HSE06 on r²SCAN geometries (VASP) gives As on In's site at the intrinsic stacking fault on (111) in InP (indium phosphide) (space group F-43m, #216) (charge 0, relative to its site in the bulk) (remark: not checked against measurements) a relative energy of the site with local hexagonal stacking 0.4 Å from the fault midplane on the cation-face side of -0.066 eV and an E_site (hexagonal stacking, 3.0 Å from the fault midplane toward the anion face) of -0.015 eV.